Calculated properties

Compound; Functional; net spin moment [μB per atom]
C15b ZrNi₅; r2SCAN+D3; 0.3